Calculated properties

* rock-salt MgO, Hg(Mg) center, charge -1, spin 1/2, about Oh symmetry, nucleus: Mg with 6 O at 2.10 to 2.13 Å, 2.97 Å from the atom with the most spin, mean of 12 alike: r2SCAN on HSE06 geometries e²qQ/h for ²⁵Mg 2.79 MHz, atomic spin population (Voronoi partitioning) 0.003 electrons